| Formula | Symmetry | System | Functional | Remark | me* [m0] |
|---|---|---|---|---|---|
| Ca3Se2Te | P-3m1 | - | WC | - | 0.38 |
| BaSrTiTe4 | P21/m | - | optB88-vdW | - | 1.25 |
| monoclinic AcNa2STe3Y | Pm | - | r²SCAN | - | 0.52 |
| monoclinic Al2N4ScY | P2/m | - | SCAN | - | 0.37 |
| Li4Sr3SnPbN6 | Cm | - | r2SCAN+rVV10 | - | 0.26 |
| Ba3Mg2Cu2P4 | P-3m1 | - | r²SCAN | doubtful: the gap is so narrow that the bands may be inverted | 0.68 |
| hexagonal AlCu2GaO4 | P-6m2 | 2 + 2 superlattice | r²SCAN | - | 0.68 |
| InGaYP3 | P63mc | - | r2SCAN+rVV10 | - | 0.12 |
| tetragonal AlGaNa2S4 | I-42m | - | r2SCAN-L | doubtful | 0.30 |
| CsMgAgS2 | Cmme | - | r²SCAN | - | 0.46 |
| trigonal Br2ClRb3 | P-3m1 | - | GGA-PBEsol | - | 0.38 |
| Cs2Ag2ZrS4 | C222 | - | GGA-PBEsol | doubtful | 0.55 |